Within r²SCAN+rVV10, one NO molecule in H-free amorphous silicon oxycarbide with 9 at.% C (Si42C10O64 model) (at one cell's bottleneck, in a ring of 8 Si, 1 C and 7 O atoms, centred 2.29 Å from the nearest atom of the undisturbed glass, closest contact O to O 2.50 Å, at the transition state) (remark: the glass is a bond-switching model; the search can miss sites where the gas takes an electron or reacts; the barrier is only a lower bound for its path) is found to have a harmonic wavenumber of the guest with the glass held still (highest mode) of 1990 cm-1, a harmonic wavenumber of the guest with the glass held still (2nd highest mode) of 290 cm-1, a harmonic wavenumber of the guest with the glass held still (3rd highest mode) of 180 cm-1, a harmonic wavenumber of the guest with the glass held still (4th highest mode) of 180 cm-1 and a harmonic wavenumber of the guest with the glass held still (5th highest mode) of 150 cm-1.